Calculated properties

Q: What does MACE-MPA-0 (machine-learned potential) give for Ta substituting for Zr (next to 4 Mo and 9 Zr) in Zr5Mo (space group P4/mmm) (1 in 20)?
A: The substitutional energy is -0.15 eV.

Task: estimate the PET-OMat-S (machine-learned potential) result for YMnFeSi2 (space group I-4m2).
Answer: min. optical phonon freq. at Γ (imag. as negative) 166.5 cm⁻¹